{"compound": "Ru", "space_group": "P63/mmc", "system": "free-standing 0.47 nm diameter [10-10] nanowire, 6 atoms per repeat, 300 K, current along the wire", "method": "PBEsol on rescaled r2SCAN geometries", "remark": "not checked against measurements", "ballistic Landauer conductance [G₀]": 2.97, "ballistic conductance normalised to cross-sectional area [×10¹⁵ S/m²]": 1.34, "area-normalized ballistic conductance relative to bulk": 0.948, "conductivity ratio σ/σ_bulk assuming equal, constant relaxation times": 0.480, "percentage of ballistic conductance carried by majority-spin electrons [%]": 33}
{"compound": "bare Cu(111) slab", "system": "surface Cu atom (bonded to 9 Cu, and to Hf of the adsorbate; 0.2 Å below the adsorbate-free surface's top heavy atom) beside intact adsorbed HfCl4, surface concentration Γ = 1.14 nm⁻²", "method": "RPBE ΔSCF on r2SCAN+rVV10 geometries", "remark": "its lab check passed, but had no case like this", "Cu 2p3/2 core-level binding energy (CLBE, Fermi-level reference, aligned to one measured peak) [eV]": 933.22, "ΔEB(Cu 2p3/2) relative to the substrate line [eV]": 0.41}
{"compound": "clean (001) surface of monoclinic HfO2", "system": "ordered monolayer of the thiol C12H10S (R-SH → RS* + H*, R = biphenyl-4-yl, H* on a surface anion), molecules packed at 2.53 per nm², 2 to a cell", "method": "rev-vdW-DF2", "remark": "this kind of calculation missed its lab check; such tilts were far too large; includes a rearrangement of the surface", "mean θ_tilt (tail axis to surface normal) [°]": 60}
{"compound": "single gas-phase pair of neutral K and La atoms", "system": "head-on approach along the lowest potential curve found, at the stated c.m. energy", "method": "scalar-relativistic ωB97M-V", "remark": "not checked against measurements", "r_min(E = 1000 eV) [angstrom]": 0.604, "r_min(E = 3000 eV) [angstrom]": 0.4162}
{"compound": "4H-SiC", "space_group": "No. 186", "system": "O_i-N_C associate, 4H polytype, charge +1, Cs symmetry, local vibrational mode: the highest of 2, an asymmetric C-O-Si stretch", "method": "HSE06 at r2SCAN's lattice", "harm. freq. [cm^-1]": 1297}
{"compound": "Pb-site vacancy defect within a 180° ferroelectric domain wall lying in the (100) plane of tetragonal PbTiO3", "system": "a and b constrained to SrTiO3 substrate values, total defect charge q = -2, defect at x, y, z = (0, 0, 0) in the non-polar parent phase cell, one per 65 Å² of wall area", "method": "r2SCAN on r2SCAN+rVV10 geometries", "remark": "not checked against measurements; uncorrected for its images' field, which can attract the wall", "trapping energy of the defect at the domain wall, positive if attractive [eV]": 0.195, "magnitude of the defect energy difference between the two domains [eV]": 0.000}
{"compound": "reaction Ir(C2H4)2(acac)* + O* → Ir(C2H4)2* + CH3C(O)2CHC(CH3)O* on Ir(211)", "system": "acac: acetylacetonate", "method": "RPBE//rev-vdW-DF2", "remark": "only an estimate, as no saddle converged", "barrier height from the separately adsorbed reactants [eV]": 2.40}
{"compound": "gas-phase reaction BH2(iBu) → BH2 + iBu", "method": "PBE0-D3(BJ)", "remark": "not checked against measurements", "bond dissociation enthalpy at 298 K [kJ mol⁻¹]": 422.4, "ΔrS(298 K, 1 bar) [J/(mol K)]": 166}
{"compound": "fluorine substituting for oxygen in amorphous indium gallium zinc oxide (In:Ga:Zn = 2:1:1)", "system": "O site, d(Ga–O) = 1.83, 1.88 Å and d(In–O) = 2.12 Å in the defect-free cell", "method": "HSE06 (relaxed in HSE06)", "remark": "a learned potential made the glass; not checked against measurements; one site in one model", "(-1/+1) charge transition level below the CBM [eV]": -0.81}
{"compound": "elementary step SiF3I* → SiF2I* + F* at the Co/Si-terminated (100) surface of CoSi", "method": "optB88-vdW//rev-vdW-DF2", "remark": "the same calculation in rev-vdW-DF2 missed its lab check; the path may rise further; only an estimate, as no saddle converged", "reaction barrier measured from the adsorbed reactant [eV]": 0.75, "transition-state energy referenced to the vapor-phase reactant [eV]": -0.04}
{"compound": "α-Si3N4", "space_group": "P31c", "system": "interstitial Ag", "method": "HSE06", "remark": "this charge state isn't settled", "nearest-neighbour Ag–N distance, charge state +1 [angstrom]": 2.32, "nearest-neighbour Ag–N distance, charge state 0 [angstrom]": 2.41, "nearest-neighbour Ag–Si distance, charge state -1 [angstrom]": 2.51, "nearest-neighbour Ag–N distance, charge state -4 [angstrom]": 2.46}
{"compound": "P4mm PbTiO3(001) ferroelectric capacitor with RuO2-terminated SrRuO3(001) top and bottom electrodes in short circuit", "system": "film: 13 cation layers, termination: PbO, electrodes: SrRuO3 (cubic perovskite) strained to the film, model: abrupt single-domain", "method": "RPBE on r2SCAN+rVV10 geometries", "remark": "the same calculation in r2SCAN+rVV10 missed its lab check; a band edge is near the Fermi level in r2SCAN+rVV10, so carriers may spill into the film; includes any change in the interface's bonding", "change in electron Schottky barrier height on polarization reversal (P away from minus toward the electrode) [eV]": 0.99}
{"compound": "anatase TiO2 co-doped with 1 B and 1 Ta on Ti sites per 8 formula units", "system": "lowest-energy configuration found, relaxed to zero stress, space group P1, parent anatase axes with a ≤ b, single domain at 0 K and constant strain", "method": "PBEsol", "remark": "the same calculation in r2SCAN+rVV10 missed its lab check; the cell is polar, so this may be a frozen ferroelectric's response", "avg. static dielectric constant κ": 39.8, "εa(0)": 46.9, "total (electronic + ionic) dielectric constant along b": 48.7, "static permittivity εc": 23.8}
{"compound": "interstitial H in amorphous In-Ga-Zn oxide (In:Ga:Zn = 3:2:1)", "system": "174-atom sample no. 2", "method": "r2SCAN + transition-state theory", "remark": "a learned potential made the glass; not checked against measurements", "ratio of proton to deuteron diffusion coefficients at 100 °C": 2.8, "ratio of proton to deuteron diffusion coefficients at 200 °C": 2.2, "ratio of proton to deuteron diffusion coefficients at 300 °C": 1.9, "ratio of proton to deuteron diffusion coefficients at 400 °C": 1.8}
{"compound": "a-InGaZnO4 obtained at a quenching rate of 3 K ps⁻¹", "system": "Zn atom (bonded to 5 O at 1.97 to 2.34 Å), sample 7, generated by quenching, no defect introduced", "method": "r2SCAN with semicore states", "remark": "such values missed their lab check; a learned potential made the glass", "⁶⁷Zn quadrupolar coupling constant C_Q [MHz]": 8.1}
{"compound": "Br in place of one Mo atom 4.1 Å below the Si-terminated Mo3Si(110) surface", "method": "r2SCAN+rVV10 on rescaled rev-vdW-DF2 geometries", "remark": "the same calculation in rev-vdW-DF2 missed its lab check on pure metals", "substitutional formation energy E_f (μ_Br from gaseous HBr minus 1/2 H2, μ_Mo from bulk solid Mo) [eV]": 5.10}